First-principles data

[r2SCAN] MoAlB4 in Immm, S substituting for B, 1 in 16: density of states within about 0.4 eV of the Fermi level = 0.247 states/eV per atom
[PBEsol] TiCr in P63/mmc, no. 194: density of states within about 0.4 eV of the Fermi level = 1.225 states/eV per atom